First-principles data

Zn2CdSeTe2 (I-4m2) / TASK / me*: 0.14 m_0
BiAlCsH (P3m1) / HSE06 / me*: 0.08 m_0